fragmentation of HfH into hafnium and hydrogen atoms in the vapor phase by PBE0-D3(BJ)//ωB97X-D3(BJ) (remark: not checked against measurements; an atom's spin-orbit lowering may be too small) -> bond dissociation energy at 0 K 2.65 eV
isolated slab with 2 metal-atom layers built from bulk P21/c HfO2 in the (111) orientation, double-sided H2O adsorption, 4 per side per 49 Å² cell by one-shot HSE06 on r2SCAN+rVV10 orbitals and geometries (remark: the same calculation in r2SCAN+rVV10 missed its lab check) -> specific surface energy (mean of both faces, relative to the crystal and free H2O at 0 K) -0.07 J m-2, ΔE_ads per H2O vs. the bare slab (exothermic if negative) -1.055 eV
OH-terminated amorphous SiO2 (4.1 OH nm⁻²), reaction O-H* + RuCpEt(CO)2 → O-RuEt(CO)2* + CpH (RuCpEt(CO)2 = dicarbonyl(cyclopentadienyl)(ethyl)ruthenium) at a full inhibitor layer of (dimethylamino)trimethylsilane (bound by SiMe3(NMe2) + H* → SiC3H9* + C2H7N; 2.8 per nm²), less one molecule per cell,, cell footprint 1.45 nm², gas pressure set to 10 Pa by transition-state theory on rev-vdW-DF2//r2SCAN+rVV10 (remark: not checked against measurements; one patch of a glass that a learned potential made; the slab has a lower form; with estimated vibrations) -> log10(r_net / s⁻¹) per site at 150 °C, competing reactions neglected -16.3, log10(r_net / s⁻¹) per site at 250 °C, competing reactions neglected -13.1, log10(r_net / s⁻¹) per site at 350 °C, competing reactions neglected -11.1
Ru(0001) (clean surface), reaction TiBr4 → TiBr3* + Br*, cell footprint 1.01 nm², gas pressure set to 10 Pa by transition-state theory on rev-vdW-DF2//r2SCAN+rVV10 (remark: this method missed its lab check on sticking probabilities; a higher saddle may lie on the way; other bonds change too; the adsorbed molecule has a nearly broken bond) -> Arrhenius activation energy E_a with the adsorbed state as initial state, T = 250 °C 0.07 eV, decadic logarithm of the rate coefficient in s⁻¹ for reaction out of the adsorbed state at 250 °C 12.0, log10(r_fwd / s⁻¹) per site at 250 °C, reverse reaction neglected 4.1
gas-phase reaction Ga(iPr)3 → Ga(iPr)2 + iPr by a collision-limit estimate on r2SCAN-D4//PBE0-D3(BJ) (remark: not checked against measurements) -> log10 of an upper bound on the high-pressure rate constant in s⁻¹ at 200 °C -5.8, log10 of an upper bound on the high-pressure rate constant in s⁻¹ at 300 °C -1.1, log10 of an upper bound on the high-pressure rate constant in s⁻¹ at 400 °C 2.1
bixbyite In2O3 (Ia-3), zinc substituting for indium, charge 0, spin 1/2, on the In site with 6 O at a mean 2.19 Å, about C2 symmetry, nucleus: Zn with 6 O at 2.10 to 2.20 Å, part of the defect, 2.1 Å from the atom with the most spin by hybrid DFT (HSE06) (remark: a lower, rearranged state exists; the isotropic part lacks core polarization) -> ⁶⁷Zn Fermi contact parameter a -44.8 MHz, ⁶⁷Zn dipolar hyperfine coupling T (A∥ = a_iso + 2T) -2.75 MHz
Al-doped polar orthorhombic ZrO2 (Pca2₁) with Al on 6.25% of cation sites and charge-compensating vacancies on 1.56% of O sites, one Zr30Al2O63 quasi-random supercell as a single-domain (001) film, equibiaxial strain of +2%, Voigt axes set with 1 on the long axis and 3 on the polarization vector counted from the fluorite structure by DFT (LDA) (remark: not checked against measurements) -> e33 piezoelectric coefficient -1.80 C m⁻², e31 piezoelectric coefficient -1.27 C m⁻², e32 piezoelectric coefficient -1.73 C m⁻², e15 piezoelectric coefficient -0.23 C m⁻², e24 piezoelectric coefficient 1.04 C m⁻²
Ir (Fm-3m), intrinsic-type stacking fault on the (111) plane, ε_⊥ = +3% (tension positive), energies as enthalpies at the resulting constant normal stress by LDA on r2SCAN geometries (remark: not checked against measurements) -> fault energy per unit area 361 mJ/m²